| Compound | Symmetry | Case | Functional | Minimum V–N interatomic distance in charge state -2 [Å] | Δr(V) from the lattice site, q = -2 [Å] |
|---|---|---|---|---|---|
| Si2CN4 | Aea2 | vanadium (V, which isn't a vacancy) on Si's site | DD-RSH-CAM | 2.05 | 0.40 |